HfAg$_3$H$_7$ (Fmm2, #42) by SevenNet-l3i5 (machine-learned potential) (remark: doubtful: it relaxed to a cell whose proportions differ from the given one's by over 8%) → ΔE$_f$ 0.26 eV per atom
Al$_5$CuPtNi (P4mm, #99) by PBEsol → ΔE$_f$ -0.45 eV per atom
Pt$_2$Si$_3$ (P$\bar{3}$m1, #164) by BLYP → ΔE$_f$ -0.21 eV per atom
Ti3Mo4 (I4/mmm) by PET-MAD-S 1.6 (machine-learned potential) → ΔE$_f$ -0.12 eV per atom
ZnHg$_2$BeTe$_4$ (R3m, #160) by PBEsol → ΔE$_f$ -0.19 eV per atom
Y4Ga3Sn (Pmm2) by r2SCAN → ΔE$_f$ -0.81 eV per atom
ZnPdSrAsSb (P4/nmm, #129) by r2SCAN+SOC → ΔE$_f$ -0.69 eV per atom
NiMoW$_2$ (Fm$\bar{3}$m, #225) by rSCAN (remark: doubtful: it includes the strain energy of another functional's geometry) → ΔE$_f$ 0.29 eV per atom
C$_{16}$H$_{11}$IS (P1, #1) by r2SCAN+D4 → ΔE$_f$ 0.00 eV per atom
Ga$_6$O (R$\bar{3}$m, #166) by GAM (remark: doubtful: it includes the strain energy of another functional's geometry) → ΔE$_f$ -0.31 eV per atom
Y$_2$MgS$_3$ (P$\bar{3}$m1, #164) by TM → ΔE$_f$ -1.94 eV per atom
Ta2WS4Te2 (P3m1) by HSE06+D3(BJ) (remark: doubtful: it includes the strain energy of another functional's geometry) → ΔE$_f$ -0.83 eV per atom
RuW$_2$ (P$\bar{3}$m1, #164) by RPA@PBEsol (remark: doubtful: it includes the strain energy of another functional's geometry) → ΔE$_f$ 0.21 eV per atom
AgNi (Pmma, #51), FM spin arrangement by RPA@PBEsol (remark: doubtful: it includes the strain energy of another functional's geometry) → ΔE$_f$ 0.29 eV per atom
V$_7$PdGe$_4$ (P$\bar{3}$m1, #164) by HSE06 (remark: doubtful: it includes the strain energy of another functional's geometry) → ΔE$_f$ -0.34 eV per atom
CoHf$_4$P (P4/mcc, #124) by LAK (remark: doubtful: it includes the strain energy of another functional's geometry) → ΔE$_f$ -0.50 eV per atom
PbLiNaK$_2$O$_4$ (Cm, #8) by LDA (remark: doubtful: it includes the strain energy of another functional's geometry) → ΔE$_f$ -1.66 eV per atom
SnCdPb$_6$Se$_8$ (P2/m, #10) by r2SCAN → ΔE$_f$ -0.63 eV per atom
AgAl$_5$SeS$_7$ (R3m, #160) by HSE06 → ΔE$_f$ -1.05 eV per atom
NbNaO$_2$ (P$\bar{6}$m2, #187) by PBEsol → ΔE$_f$ -2.28 eV per atom
Si$_{24}$H$_{56}$BiI$_9$N$_4$ (P$\bar{1}$, #2) by PBEsol → ΔE$_f$ -0.12 eV per atom
Ag5Al (Cmmm) by PBEsol → ΔE$_f$ -0.06 eV per atom
Na$_2$Zn$_2$GeSn (P$\bar{6}$m2, #187) by r2SCAN → ΔE$_f$ -0.08 eV per atom
anti-Ruddlesden–Popper Ca4As2O (I4/mmm) by MACE-MPA-0 (machine-learned potential) → ΔE$_f$ -1.76 eV per atom